DFT results

Formula, Symmetry, Theory, Heat of formation [eV/atom]
GaS8Ti2V2, #44, r²SCAN, -1.33